## ordered Ge0.5Si0.5O2 (space group Fdd2, no. 43), uniaxial [001] strain of -1.5%
AM05 results
theoretical smallest direct gap: 4.607 eV

## CsIrF6 (space group R-3m, no. 166), [0001] axis strained by +1.5%, remaining dimensions unchanged
MN15-L results
degree of spin polarisation around EF: -100 %
maximum spin magnetic moment on a single atom: 1.427 μB

## SbAl2NAs2 (space group Imm2), on the lattice of SbGa2NAs2
HSE06 hybrid DFT results
theoretical energy gap: 0.0 eV

## Nb3SnS5Se3 (space group P3m1, no. 156), under 1.5 GPa pressure
HSE06 hybrid DFT results
theoretical energy gap: 0.0 eV

## W3Ir (space group Pm-3n, no. 223)
HSE06 hybrid DFT results
D(E) averaged from about 0.2 eV below to about 0.2 eV above EF: 0.588 states/eV per atom

## ordered Ba0.5Ca0.5NiSi (space group P4mm, no. 99)
LAK results
D(E) averaged from about 0.2 eV below to about 0.2 eV above EF: 0.614 states/eV per atom

## Ba2MnB2O6 (space group C2/m, no. 12), ferromagnetically ordered
SCAN results
remark: doubtful
hole effective mass (harmonic mean over directions): 1.888 m₀

## Ag7Al (space group Fmmm, no. 69)
r2SCAN+SOC results
cell volume per atom: 17 Å^3/atom

## GaAl2PAs2 (space group Imm2, no. 44), (100) plane strained biaxially by -1%
GGA-PBEsol results
first-shell As bond distance (max.): 2.442 angstrom
out-of-plane strain ε⊥ for the (100) orientation: 0.643 %

## La2C2N4O (space group C2/c)
r2SCAN0 results
theoretical energy gap: 5.6 eV

## Ti6RuTeSe (space group P-62m, no. 189)
MS-B86bl results
remark: doubtful: it includes the strain energy of another functional's geometry
enthalpy of formation: -0.6 eV per atom

## Ti6CoS2 (space group P-62m), +5.4% shear strain between [0001] and [1-100]
PBEsol+DMFT results
theoretical energy gap: 0.0 eV